DFT results

* KBaTiTaO6 (R3m): a fit to the RPA's screening (on r2SCAN's bands) range-separation parameter of the model dielectric function 1.43 Å⁻¹
* Ba3In2N4 (Pnna): a fit to the RPA's screening (on r2SCAN's bands) range-separation parameter of the model dielectric function 1.27 Å⁻¹
* KLa5Ti5O18 (R3): a fit to the RPA's screening (on r2SCAN's bands) range-separation parameter of the model dielectric function 1.45 Å⁻¹
* Li2Ge3ON4 (Cm): a fit to the RPA's screening (on r2SCAN's bands) range-separation parameter of the model dielectric function 1.38 Å⁻¹
* KCdGeAs2 (P-1): a fit to the RPA's screening (on r2SCAN's bands) range-separation parameter of the model dielectric function 1.17 Å⁻¹
* SnAs2S (Pmn21): a fit to the RPA's screening (on r2SCAN's bands) range-separation parameter of the model dielectric function 1.22 Å⁻¹